DFT results

* Y3Pt2Al3 [Pnma]: r²SCAN atomic volume 21.3 Å3/atom
* lithium cerium tetraphosphate (LiCeP₄O₁₂) [C2/c]: r2SCAN+U elastic stiffness constant C44 36.8 GPa, elastic stiffness constant C55 27.9 GPa, elastic stiffness constant C66 24.3 GPa, elastic stiffness constant C15 9.1 GPa, elastic stiffness constant C25 4.2 GPa, elastic stiffness constant C35 16.7 GPa
* Sr₃Ge₅ [Fdd2]: r²SCAN closest Ge–Ge contact distance 2.49 Å, minimum Sr–Ge interatomic distance 3.28 Å
* ScZrFeSi₂ [C2/m]: r²SCAN elastic stiffness constant C11 228 GPa, elastic stiffness constant C12 95.4 GPa, elastic stiffness constant C13 50.2 GPa, elastic stiffness constant C22 224 GPa, elastic stiffness constant C23 76.1 GPa, elastic stiffness constant C33 252 GPa
* KLi₂AsSe₄ [I4̄2m]: r2SCAN+rVV10 energy separation between the two highest valence bands 0.06 eV
* GdSb₅O₁₂ [R3̄m]: r²SCAN energy above the convex hull 21 meV per atom, atomisation energy per atom 4.66 eV/atom, density ρ 6.46 g/cm³, ΔE_f with SOC -1.825 eV/atom
* Mg₂SbH [P2₁/m]: r2SCAN shifted to the HSE06 gap index of refraction for 589 nm light polarized perpendicular to the bc-plane 2.76, real part of the refractive index for E ∥ c at 589 nm 3.28, RI at 589 nm (along b) 3.29
* Ti6IrZn5 [Cmmm]: r²SCAN theoretical E_g 0.00 eV
* NbMnRuZn [F4̄3m]: r²SCAN atomic volume 14.6 Å3/atom
* BaCdSb₂ [I4/mmm]: r2SCAN+rVV10 absorption cross section per unit volume of a small sphere in water from 400 to 700 nm 8.4 μm²/μm³, absorption cross section per unit volume of a small sphere in water from 700 to 1350 nm 12 μm²/μm³
* Nb₄AlC₂Sb [P6̄m2]: r²SCAN minimum Nb–C interatomic distance 2.20 Å, minimum Nb–Al interatomic distance 2.87 Å, minimum Nb–Sb interatomic distance 2.89 Å
* Rh(SH)S [R3m]: r2SCAN+rVV10 average Bader volume of Rh 14.4 Å³, average Bader volume of H 5.5 Å³, average Bader volume of S 22.2 Å³
* Fe₂CrTi₃(PO₄)₆ [P1]: r2SCAN+U μ_0M_s 0.11 T
* Ti2GaAl3 [Cmmm]: r²SCAN rigidity modulus 85.9 GPa, modulus of elasticity in tension 207 GPa, Poisson's ratio σ 0.21, density ρ 4.36 g/cm³, bulk modulus 117 GPa, universal anisotropy 0.13
* Ca(HF)(AsF₆)₂ [P2₁/c]: r²SCAN 2p-projected electron count per F site in the occupied bands 5.6, barycentre of the filled part of the F 2p band referenced to the valence band edge E_v -1.83 eV
* Y2Ir2Ge [C2/c]: r²SCAN mean net atomic charge of Y from Bader analysis 1.70 e, mean net atomic charge of Ir from Bader analysis -1.57 e, mean net atomic charge of Ge from Bader analysis -0.25 e
* Rb₂AlH₅ [P4/mmm]: r2SCAN with spin–orbit coupling band gap E_g including spin-orbit coupling (r2SCAN) 2.68 eV
* La₆PdTe₅ [C2/m]: r2SCAN+rVV10 elastic stiffness constant C44 32.4 GPa, elastic stiffness constant C55 42.3 GPa, elastic stiffness constant C66 26.3 GPa, elastic stiffness constant C15 -17.0 GPa, elastic stiffness constant C25 18.3 GPa, elastic stiffness constant C35 1.1 GPa
* C₆H₇O₂P [Pna2₁]: r2SCAN+rVV10 formation energy per atom -0.39 eV/atom
* Sn3S4 [C2/m]: r2SCAN+rVV10 shifted to the HSE06 gap theoretical absorption edge offset above E_g 0.01 eV, photon energy hν at the 10 per micron onset of direct absorption 1.59 eV, direct optical absorption coefficient α at λ = 589 nm 25 per μm, photovoltaic efficiency limit of a 0.5 μm film from direct optical transitions 23.9 %
* ZrZn₂Ga [P4/mmm]: r²SCAN 4p-projected electron count per Ga site in the occupied bands 2.8, occupied Ga 4p band centre relative to E_F -2.99 eV
* FeIn2Te4 [I-42m]: r2SCAN+rVV10 3d-projected electron count per Fe site in the occupied bands 6.5, barycentre of the filled part of the Fe 3d band referenced to the valence band edge E_v -3.01 eV, 5s-projected electron count per In site in the occupied bands 1.1, barycentre of the filled part of the In 5s band referenced to the valence band edge E_v -6.12 eV, 5p-projected electron count per In site in the occupied bands 1.7, 5s-projected electron count per Te site in the occupied bands 1.7
* C₆H₄Ag₂AsNO₆ [P2₁]: r2SCAN+rVV10 electron effective mass 7.50 m_e
* CdVI₄ [C2/m]: r2SCAN+U+rVV10 hole mass along the b-axis 0.89 m_e, m_h* (28° from a*) 5.9 m_e, hole mass along an axis tilted 15° from [101̄] 43 m_e